bare TiN(100) slab, inhibitor layer of butylsilane (bound by SiH3(nBu) → SiC4H11* + ½ H2), 1.78 nm² supercell; optB88-vdW//r2SCAN+rVV10 (remark: r2SCAN+rVV10 missed its lab check on layers' densities and losses; its electronic state is in doubt; the full layer is unfavourable at 200 °C and 100 Pa); reaction energy per additional molecule on increasing the coverage from 5 to 5.6 nm⁻² -0.53 eV; reaction energy per additional molecule on increasing the coverage from 5.6 to 6.2 nm⁻² 3.42 eV
unmodified tungsten (110), ordered monolayer of the phosphonic acid C11H25O4P (R-PO(OH)2 → RPO3H* + ½ H2, R = 11-hydroxyundecyl); rev-vdW-DF2 (remark: not checked against measurements; a small difference, which magnifies errors); ΔE per added molecule (3.54 → 4.04 molecules/nm², ΔE < 0 favorable) -3.7 eV; ΔE per added molecule (4.04 → 4.72 molecules/nm², ΔE < 0 favorable) -4.7 eV
bare Ru(0001) slab, inhibitor layer of hexanethiol (bound by HexSH → C6H13S* + ½ H2), 1.57 nm² supercell; rev-vdW-DF2//r2SCAN+rVV10 (remark: r2SCAN+rVV10 missed its lab check on layers' densities and losses); reaction energy per additional molecule on increasing the coverage from 3.8 to 4.4 nm⁻² -2.41 eV; reaction energy per additional molecule on increasing the coverage from 4.4 to 5.1 nm⁻² -1.83 eV; reaction energy per additional molecule on increasing the coverage from 5.1 to 5.7 nm⁻² -1.86 eV; reaction energy per additional molecule on increasing the coverage from 5.7 to 6.3 nm⁻² 0.31 eV
bare monoclinic HfO2(-111), ordered monolayer of the phosphonic acid C6H6F9O3P (R-PO(OH)2 → RPO3H* + H*, R = 1H,1H,2H,2H-perfluorohexyl, H* on a surface anion); rev-vdW-DF2 (remark: not checked against measurements; a small difference, which magnifies errors; at one density or more, protons moved, so the layer isn't quite the equation's product); ΔE per added molecule (2.29 → 3.44 molecules/nm², ΔE < 0 favorable) -2.6 eV
bare Cu(111) slab, inhibitor layer of benzoic acid (bound by PhCOOH → C7H5O2* + ½ H2), 1.48 nm² supercell; optB88-vdW//r2SCAN+rVV10 (remark: r2SCAN+rVV10 missed its lab check on layers' densities and losses); reaction energy per additional molecule on increasing the coverage from 4 to 4.7 nm⁻² -1.23 eV; reaction energy per additional molecule on increasing the coverage from 4.7 to 5.4 nm⁻² -0.41 eV; reaction energy per additional molecule on increasing the coverage from 5.4 to 6.1 nm⁻² 2.40 eV
bare (111) surface of Cu2O, ordered monolayer of the thiol C12H23F3S (R-SH → RS* + H*, R = 12,12,12-trifluorododecyl, H* on a surface anion); r2SCAN+rVV10 on rev-vdW-DF2 geometries (remark: not checked against measurements; a non-stoichiometric surface may be more stable; a small difference, which magnifies errors; at one density or more, includes a rearrangement of the surface); ΔE per added molecule (2.15 → 3.23 molecules/nm², ΔE < 0 favorable) -2.0 eV
hydroxylated (0001) surface of α-Al2O3 with a bridging OH coverage of 15.3 per nm², ordered monolayer of the aminosilane C14H16F17NSi (O-H* + R-SiMe2(NMe2) → O-SiMe2R* + HNMe2, R = 1H,1H,2H,2H-perfluorodecyl); r2SCAN+rVV10 on rev-vdW-DF2 geometries (remark: not checked against measurements; a small difference, which magnifies errors); ΔE per added molecule (2.04 → 2.56 molecules/nm², ΔE < 0 favorable) -1.1 eV; ΔE per added molecule (2.56 → 3.41 molecules/nm², ΔE < 0 favorable) 5.1 eV
a-TiO2 with an OH site density of 4.1 sites/nm², inhibitor layer of acetylacetone (enol) (bound by Hacac + OH* → C5H7O2* + H2O), 1.46 nm² supercell; optB88-vdW//r2SCAN+rVV10 (remark: r2SCAN+rVV10 missed its lab check on layers' densities and losses; one patch of a glass that a learned potential made; sensitive to the site); reaction energy per additional molecule on increasing the coverage from 0 to 0.7 nm⁻² -1.04 eV; reaction energy per additional molecule on increasing the coverage from 0.7 to 1.4 nm⁻² -0.74 eV; reaction energy per additional molecule on increasing the coverage from 1.4 to 2 nm⁻² -0.17 eV; reaction energy per additional molecule on increasing the coverage from 2 to 2.7 nm⁻² -0.14 eV
(0001)-oriented hexagonal La2O3 with a hydroxyl-terminated surface carrying 10.0 OH sites per nm², inhibitor layer of aniline (bound by aniline + OH* → C6H6N* + H2O), 1.20 nm² supercell; r2SCAN+rVV10 (remark: this method missed its lab check on layers' densities and losses; sensitive to the site; the slab has a lower form); reaction energy per additional molecule on increasing the coverage from 0 to 0.8 nm⁻² 0.17 eV; reaction energy per additional molecule on increasing the coverage from 0.8 to 1.7 nm⁻² 0.31 eV; reaction energy per additional molecule on increasing the coverage from 1.7 to 2.5 nm⁻² 0.29 eV
unmodified platinum (111), ordered monolayer of the thiol C18H38S (R-SH → RS* + ½ H2, R = octadecyl); BEEF-vdW on rev-vdW-DF2 geometries (remark: not checked against measurements; a small difference, which magnifies errors); ΔE per added molecule (3.75 → 4.28 molecules/nm², ΔE < 0 favorable) -1.2 eV; ΔE per added molecule (4.28 → 5.00 molecules/nm², ΔE < 0 favorable) 0.0 eV
bare Co(0001) slab, inhibitor layer of butanethiol (bound by BuSH → C4H9S* + ½ H2), 1.47 nm² supercell; RPBE//r2SCAN+rVV10 (remark: r2SCAN+rVV10 missed its lab check on layers' densities and losses); reaction energy per additional molecule on increasing the coverage from 0 to 0.7 nm⁻² -0.80 eV; reaction energy per additional molecule on increasing the coverage from 0.7 to 1.4 nm⁻² -0.65 eV; reaction energy per additional molecule on increasing the coverage from 1.4 to 2 nm⁻² -0.46 eV; reaction energy per additional molecule on increasing the coverage from 2 to 2.7 nm⁻² -0.37 eV; reaction energy per additional molecule on increasing the coverage from 2.7 to 3.4 nm⁻² -0.67 eV; reaction energy per additional molecule on increasing the coverage from 3.4 to 4.1 nm⁻² -0.11 eV
unmodified iridium (111), ordered monolayer of the phosphonic acid C8H19O3P (R-PO(OH)2 → RPO3H* + ½ H2, R = octyl); rev-vdW-DF2 (remark: not checked against measurements; a thicker slab probably binds a little more strongly; a small difference, which magnifies errors); ΔE per added molecule (3.93 → 4.49 molecules/nm², ΔE < 0 favorable) -1.4 eV; ΔE per added molecule (4.49 → 5.24 molecules/nm², ΔE < 0 favorable) -1.6 eV